Task: estimate the rev-vdW-DF2 result for the band of the O-H stretch of hydrogen-bonded OH bonded to Si (one mode per cell) at the reacting site after the step Zr-O-H* + Hf(NMe2)4 → Zr-O-Hf(NMe2)3* + HNMe2 (earlier: ZrCl4 binds at O-H and loses Cl as HCl, then H2O replaces the grafted group's Cl with OH, releasing HCl (three times)) on SiO₂(101) (α-cristobalite, 4.9 single silanols/nm²) (slab model with a cell area of 1.6 nm²) (remark: not checked against measurements; the product may have lower forms).
Answer: IIR per cell (E ⊥ surface) 1300 km/mol